When Co impurity in TaN [P-6m2, hexagonal] (element-rich limits at μi = μi(pure element) or where a vacancy formation energy reaches zero, other compounds neglected) is calculated with RPBE on r²SCAN geometries (remark: the same calculation in r2SCAN missed its lab check; this route is in doubt), the equilibrium activation energy of diffusion by N vacancies, from its most stable site (Ta-rich) is 6.37 eV and the equilibrium activation energy of diffusion by N vacancies, from its most stable site (N-rich) is 12.04 eV. When Co impurity in VN [P-6m2, hexagonal] (element-rich limits at μi = μi(pure element) or where a vacancy formation energy reaches zero, other compounds neglected) is calculated with DFT (r2SCAN) (remark: this method missed its lab check; this route is in doubt), the equilibrium activation energy of diffusion by N vacancies, from its most stable site (V-rich) is 5.17 eV and the equilibrium activation energy of diffusion by N vacancies, from its most stable site (N-rich) is 13.30 eV. We ran optB86b-vdW on r²SCAN geometries on Pd impurity in TiN [Fm-3m, cubic] (element-rich limits at μi = μi(pure element) or where a vacancy formation energy reaches zero, other compounds neglected) (remark: the same calculation in r2SCAN missed its lab check) and found that its equilibrium activation energy of diffusion by N vacancies, from its most stable site (Ti-rich) is 3.48 eV and its equilibrium activation energy of diffusion by N vacancies, from its most stable site (N-rich) is 9.58 eV. When Mn impurity in ZrN [Fm-3m, cubic] (element-rich limits at μi = μi(pure element) or where a vacancy formation energy reaches zero, other compounds neglected) is calculated with optB86b-vdW on r²SCAN geometries (remark: the same calculation in r2SCAN missed its lab check), the equilibrium activation energy of diffusion by N vacancies, from its most stable site (Zr-rich) is 3.14 eV and the equilibrium activation energy of diffusion by N vacancies, from its most stable site (N-rich) is 11.59 eV. When dissolved Co in NbN [P-6m2] (rich limits set by the pure elements or spontaneous vacancies, ignoring other compounds) is calculated with PBEsol on r²SCAN geometries (remark: the same calculation in r2SCAN missed its lab check; this route is in doubt), the equilibrium activation energy of diffusion by N vacancies, from its most stable site (Nb-rich) is 4.98 eV and the equilibrium activation energy of diffusion by N vacancies, from its most stable site (N-rich) is 12.97 eV.